DFT results

| Crystal | Space group | Case | Method | Remark | Result | observed |
|---|---|---|---|---|---|---|
| CaNd63 | Fm-3m | - | r2SCAN | - | density 6.66 g/cm³; energy above competing phases 16 meV/atom; states at Fermi level 1.33 per eV per atom | - |
| Ca16Al24Cr3O60(SeO4) | I-4 | - | r2SCAN | - | density 2.65 g/cm³; energy above competing phases 20 meV/atom; cohesive energy 6.00 eV/atom | - |
| iridarsenite (IrAs2) | P21/c | - | HSE06 | - | calculated least direct gap 1.63 eV; density 10.90 g/cm³; energy above competing phases -135 meV/atom | density 10.83 g/cm³ (arsenopyrite, 298 K) |
| BaCa3Pb2O8 | Pm | - | r2SCAN | - | density 6.39 g/cm³; energy above competing phases 40 meV/atom; cohesive energy 4.89 eV/atom | - |
| MnFeCo2 | P4/mmm | dilute Cu solute | r2SCAN | - | heat of solution of Cu 0.36 eV; heat of solution of Cu at saturation 0.36 eV; change of volume by one atom of Cu 5.2 Å³; excess of the heat at saturation over that from the element 0.00 eV | - |
| Bi2Ba2O5 | P21/c, monoclinic | (1 0 0) face | r2SCAN+rVV10 | - | semilocal electron affinity 2.70 eV; semilocal ionisation energy 4.96 eV | - |
| molybdenum digermanide (MoGe2) | P6222, hexagonal | (10-10) face | r2SCAN | - | work function 4.4 eV | - |
| Ir2NaO6 | P-31m, trigonal | - | r2SCAN | - | density 7.16 g/cm³; energy above competing phases 30 meV/atom; cohesive energy 4.55 eV/atom; states at Fermi level 0.10 per eV per atom | - |
| USc2Ni9 | R-3m | - | r2SCAN | - | density 8.97 g/cm³; energy above competing phases -17 meV/atom; cohesive energy 4.99 eV/atom; states at Fermi level 0.84 per eV per atom | - |
| Ti2Nb3B6 | Cmmm | (010) surface | the study of adsorption in HSE06+D4 (starting from r2SCAN's structures) | - | adsorption energy of H by HSE06+D4 -1.23 eV | - |
| NiV11O18 | P1 | (10-2) surface | RPBE | - | adsorption energy of CO by RPBE -1.459 eV | - |
| wolframite-type indium vanadate | P2/c, monoclinic | - | G0W0 with spin-orbit coupling | - | calculated band gap 3.0 eV | - |
| Tm3Pd2Hg3 | P-62m | - | r2SCAN | 4f moments left out | net magnetic moment 0.0 μB per atom | - |
| C40 TiSi2 | P6222 | dilute As solute | r2SCAN | - | heat of solution of As -0.30 eV; heat of solution of As at saturation 0.23 eV; change of volume by one atom of As 2.1 Å³ | - |
| Y3SiN2 | P63/mmc | (20-21) surface | r2SCAN+rVV10 | - | surface energy 1.4 J/m² | - |
| BeGeP2 | I-42d | (116) surface | r2SCAN+rVV10 | - | surface energy 1.4 J/m² | - |
| MgCdO2 | P3m1 | - | DD-RSH-CAM with spin-orbit coupling | - | calculated excess of the least direct gap over the band gap by DD-RSH-CAM 0.00 eV | - |
| MgZnSnO4 | Imma | ion: Co2+, site: Zn | NEVPT2 | - | energy of Co²⁺'s ⁴T1(F) band 0.836 eV; energy of Co²⁺'s ⁴T1(P) band 2.47 eV | - |
| Ir2W | Cmcm, orthorhombic | - | r2SCAN | - | bulk modulus 370 GPa | - |
| GaInBa2O5 | Imma, orthorhombic | - | r2SCAN | - | shear modulus 54 GPa; Young's modulus 139 GPa | - |
| Nb3LiCl8 | Cmce, orthorhombic | hydrogen in an interstitial position | the study of a defect (r2SCAN, against HSE06's band edges) | - | defect's formation energy in mid-gap, under the growth that favours it 0.95 eV | - |
| ilmenite-type ZnTiO3 | R-3 | Na on Zn's site | the study of a defect (r2SCAN, against HSE06's band edges) | - | defect's formation energy in mid-gap, under the growth that favours it 0.26 eV | - |
| TcCo5Al2 | I4/mmm | - | r2SCAN | - | bulk modulus 196 GPa | - |
| Pt3TiSc2 | P4/mmm, tetragonal | - | PBEsol | - | bulk modulus 159 GPa | - |
| sodium hexathiohypodiphosphate (Na4P2S6) | C2/m, monoclinic | - | r2SCAN | - | formation energy -1.0 eV per atom | - |
| SnGaV6 | Pm-3, cubic | (1 0 0) face | r2SCAN | on the V2Sn side of (100), next to V | barrier to splitting adsorbed NH3 in r2SCAN 0.68 eV; energy of NH3's fragments side by side in r2SCAN -1.79 eV; transition-state energy for splitting NH3 in r2SCAN -0.53 eV | - |
| Ba2SrSeO6 | Fm-3m | - | r2SCAN | - | formation energy -2.3 eV per atom | - |
| Pt2Mo | Immm, orthorhombic | (0 0 1) face | RPBE | - | work function 5.2 eV | - |
| Ga3CoZr3 | Cmcm, orthorhombic | - | r2SCAN | - | shear modulus 71 GPa; Young's modulus 178 GPa | - |
| Ba3GeCl2 | Immm, orthorhombic | - | r2SCAN+rVV10 | - | density 4.33 g/cm³; energy above competing phases 21 meV/atom; cohesive energy 4.05 eV/atom; states at Fermi level 0.16 per eV per atom | - |
| Cr3In2O8 | C2/m, monoclinic | - | r2SCAN+rVV10 | - | volume 11 Å³ per atom | - |
| PbB2Se4 | P21/c | (100) surface | r2SCAN | - | ionization potential 4.5 eV | - |